DFT results

amorphous indium gallium zinc oxide with In:Ga:Zn = 2:3:1 / DFT-r2SCAN (remark: a learned potential made the glass) / percentage of Ga atoms with coordination number 4: 65 % / percentage of Ga atoms with coordination number 5: 34 % / percentage of Ga atoms with coordination number 6: 1 %